Calculated properties

According to r2SCAN, N on Si's site in diamond cubic Si [Fd-3m] (charge +1, Td symmetry, atom: the defect's N, with 4 Si as neighbours) has an on-site force constant (stiffest axis, with all other atoms held) of 9.15 eV/Å², an on-site force constant (middle axis, with all other atoms held) of 9.13 eV/Å² and an on-site force constant (softest axis, with all other atoms held) of 8.80 eV/Å².
At the r2SCAN level, the v_Si–F_O complex in low quartz (O2Si) (charge -1, C1 symmetry, atom: the defect's O, with 1 O and 1 Si as neighbours) shows an on-site force constant (stiffest axis, with all other atoms held) of 33.1 eV/Å², an on-site force constant (middle axis, with all other atoms held) of 19.3 eV/Å² and an on-site force constant (softest axis, with all other atoms held) of 4.33 eV/Å².